monoclinic GeSiO4 (C2, No. 5), N-for-O substitution (site 2 of 5), doped with 4.17% nitrogen
functional: PBE+D3
total spin moment per cell: 1 Bohr magnetons
largest local magnetic moment (spin contribution): 0.684 Bohr magnetons

orthorhombic ZrTiSi4(110) slab (F222, No. 22), 4.3 Å slab
functional: PBE
surface energy σ: 1.73 J/m2

AgInTe2 (R-3m), (11-20) surface, 4.2 Å film
functional: r2SCAN
EA: 3.52 eV

ferroselite (FeSe2), neutral Se self-interstitial, 24 atoms/cell
functional: r2SCAN
largest local magnetic moment (spin contribution): 1.702 Bohr magnetons